{"compound": "ScCu2Al", "space_group": "Fm-3m", "system": "(111) surface", "method": "DFT-PBE", "γ_surf [J/m²]": 1.52}
{"compound": "LuGa3", "space_group": "Pm-3m, no. 221", "system": "(110) face", "method": "DFT-PBE", "γ_surf [J/m²]": 1.05}
{"compound": "monoclinic Li3InCl6", "system": "(13-1) face", "method": "r²SCAN+rVV10", "γ_surf [J/m²]": 0.30}
{"compound": "CsBe2BS4", "space_group": "Ima2, no. 46", "system": "(100) face", "method": "r²SCAN+rVV10", "γ_surf [J/m²]": 0.37}